Calculated properties

We ran rev-vdW-DF2 on the splitting of surface-bound SiCl₂OCH(CH₂N(CH₃)₂)(CH₃) into surface-bound SiClOCH(CH₂N(CH₃)₂)(CH₃) and one Cl adatom on the NiSi₂(111) slab terminated by silicon (remark: this method missed its lab check) and found that its activation energy (Ea) relative to the adsorbed reactant state is 0.90 eV.

When GeH4 adsorbed on dried a-SiO₂ with strained, exposed Si sites and 1.4 free OH/nm² (A = 1.45 nm², P = 10 Pa) is calculated with transition-state theory on optB88-vdW//r2SCAN+rVV10 (remark: not checked against measurements; one patch of a glass that a learned potential made; the slab has a lower form), the base-10 logarithm of the equilibrium fractional coverage of the intact adsorbate at 250 °C, without reactions is -6.7.

We ran ωB97M-V//r2SCAN+rVV10 on the reaction O-H* + HfCp(NMe2)3 → O-Hf(NMe2)3* + CpH (HfCp(NMe2)3 = (cyclopentadienyl)tris(dimethylamido)hafnium) on OH- and NH-terminated β-Si₃N₄(0001) (6.0 OH/nm², 6.0 NH/nm²) (A = 1.50 nm² per cell) (remark: r2SCAN+rVV10 missed its lab check on barriers; an approximate top, which may be no true saddle; the slab has a lower form) and found that its Ea from the adsorbed state is 1.31 eV and its apparent activation energy relative to the separated reactants is 0.46 eV.

We ran HISS on an As DB (neighbors: 2 Ga, 1 In) with F added, close to the interface between Al₂O₃ and In₀.₅Ga₀.₅As(110) (1.0 Å into the In₀.₅Ga₀.₅As from interface 2, lower (110) face of In₀.₅Ga₀.₅As against Al₂O₃) (remark: one site in one model; a metastable level in HSE06; a lower structure may be missing; the passivant also bonds to other atoms; the passivant doesn't stay bonded at the defect; the defect moves or rebonds away from this site; its depth differs with its charge; the same calculation in HSE06 missed its lab check) and found that its defect transition level (0/-1) above EV of In₀.₅Ga₀.₅As is 0.52 eV.

When the ligand transfer O* + NbCl5 → O-NbCl4* + Cl*, which hands Cl to a top Zn atom (originally bonded to 3 O) on clean wurtzite ZnO(10-10) surface (surface area of 1.34 nm² per cell) is calculated with rev-vdW-DF2//r2SCAN+rVV10 (remark: not checked against measurements; a higher saddle may lie on the way), the intrinsic activation energy (relative to the adsorbed reactant) is 0.20 eV, the ETS relative to the separated reactants is -3.14 eV and the reverse barrier is 0.37 eV.

When the gas-phase reaction La(OMe)3 + H2O → La(OH)(OMe)2 + MeOH is calculated with CCSD(T)//PBE0-D3(BJ) (remark: not checked against measurements), the reaction enthalpy at 298 K is 6.7 kJ mol⁻¹.

We ran r²SCAN on Si in Fd-3m (in compression along [111], other stresses relaxed) and found that its d(Si–Si) of the most stretched bond at a compressive strain of 10% is 2.338 Å, its d(Si–Si) of the most stretched bond at a compressive strain of 12% is 2.336 Å, its d(Si–Si) of the most stretched bond at a compressive strain of 14% is 2.333 Å, its d(Si–Si) of the most stretched bond at a compressive strain of 16% is 2.332 Å, its d(Si–Si) of the most stretched bond at a compressive strain of 18% is 2.332 Å and its d(Si–Si) of the most stretched bond at a compressive strain of 19.4% is 2.334 Å.

We ran B3LYP-D4/C-PCM with 12 explicit outer waters on the aqueous species Sn(OH)(H₂O)₅³⁺ (octahedral, S = 0) and found that its average Sn–O distance to the hydroxo ligands is 2.016 Å, its mean Sn–O(H2O) bond length is 2.104 Å, its mean number of H-bonds donated by the solute to the outer waters is 11 and its mean count of accepted hydrogen bonds from outer-sphere water is 2.

When the reaction [C2H3O2]* + AlMe3 → Me* + [C2H3O2]AlMe2* (AlMe3 = trimethylaluminium) at a full inhibitor layer of acetic acid (bound by AcOH → C2H3O2* + ½ H2; 6.7 per nm²) on bare Cu(111) (1.48 nm² cell, gas at 10 Pa) is calculated with transition-state theory on optB88-vdW//r2SCAN+rVV10 (remark: not checked against measurements; from a constrained structure, not a true saddle; the top may be a constrained point on the way into the layer; with estimated vibrations), the Arrhenius Ea of the reaction from the adsorbed state at 250 °C is 0.40 eV, the log k (base 10, k in s⁻¹) for the surface reaction from the adsorbed state at 250 °C is 7.7, the log10 of the reverse rate constant in s⁻¹ at 250 °C is -1.8 and the log10(forward TOF / s⁻¹) at 250 °C, without the back reaction is -0.2.

We ran B2GP-PLYP-D3(BJ)//ωB97X-D3(BJ) on the gas-phase dissociative electron attachment e⁻ + SiMe2F → SiMeF + CH3⁻ (remark: not checked against measurements) and found that its 0 K thermochemical threshold energy is 2.40 eV.

When 2H-MoTe2 (P63/mmc) with Nb on 3.12% of the Mo sites (4.1×10²⁰ cm⁻³) (bulk layered crystal, periodic array of neutral dopants, at the undoped r2SCAN+rVV10 lattice, no spin-orbit coupling) is calculated with LAK on r2SCAN+rVV10 geometries (remark: the same calculation in HSE06 missed its lab check; the sampled k-points may miss some valleys), the hole optical effective mass (undoped host, same hole concentration, jellium background) is 1.15 m_e and the unscreened Drude plasma frequency of the pure host with equivalent jellium-compensated hole doping is 0.698 eV.

When an O atom (of a hydroxyl; neighbours In at 2.19 Å (which has 6 O), In at 2.20 Å (6 O); H at 0.983 Å; 0.98 Å from the defect) at interstitial H (charge +1; as a hydroxyl; nearest metals In at 2.4 Å, In at 2.8 Å, In at 2.8 Å, In at 2.9 Å and Ga at 3.0 Å) in a-In–Ga–Zn–O with cation ratio In:Ga:Zn = 4:1:1 is calculated with r2SCAN ΔSCF (remark: a learned potential made the glass; without the cell's charged background, about 0.2 eV higher per unit of positive charge), the O 1s core-level binding energy shift relative to the O average in the defect-free film is 0.94 eV.

We ran HISS on a C vacancy near the interface of SiO2 on 4H-SiC(11-20) (4H-SiC region, 3.8 Å from interface no. 2, 4 Si in the site's first coordination shell) (remark: one site in one model; includes a wider rearrangement of the stack; the carrier is trapped on other atoms nearby; the same calculation in HSE06 missed its lab check) and found that its trap energy ET − EV for the 0/-2 transition, with EV of 4H-SiC is 3.24 eV.

We ran LAK + Landauer transport on S at the Σ7(321)[-111] symmetric tilt GB in bcc Mo (interstitial site, solute coverage 5.38 atoms/nm²) (remark: the same calculation in r2SCAN missed its lab check on pure metals' clean boundaries; may not be converged) and found that its increase in resistance-area product over the clean boundary is 0.367 fΩ m², its ASR (area-specific resistance) is 1.17 fΩ m², its mean electron reflectivity is 57.3 % and its areal Landauer conductance is 0.4898 ×10¹⁵ S/m².

We ran LDA on r2SCAN+rVV10 geometries on a free-standing (110) film of 4 cation layers cut from rutile (P42/mnm) TiO2 (2×1 cell, with 4 H2O taken up on each face per 38 Å² cell) (remark: the same calculation in r2SCAN+rVV10 missed its lab check) and found that its γ_surf (mean of both faces, relative to the crystal and free H2O at 0 K) is -1.2 J m-2 and its mean H₂O uptake energy per molecule, relative to the adsorbate-free film (negative if downhill) is -1.192 eV.

We ran LAK on r2SCAN geometries on an O atom (neighbours Ga at 1.84 Å (which has 4 O), Zn at 2.01 Å (3 O), Zn at 2.10 Å (4 O), In at 2.21 Å (6 O); 3.74 Å from the defect) at an O vacancy (charge +2; the missing O was bonded to 3 In and 1 Zn; nearest metals In at 2.1 Å, In at 2.2 Å, Zn at 2.4 Å, In at 2.8 Å and Zn at 3.5 Å) in amorphous In-Ga-Zn oxide (In:Ga:Zn = 1:1:2) (remark: such values missed their lab check; a learned potential made the glass; includes a lasting rearrangement of the glass; the sign means little, as η is near 1) and found that its NQCC C_Q for ¹⁷O is 2.99 MHz and its asymmetry ηQ of the quadrupole coupling tensor is 0.95.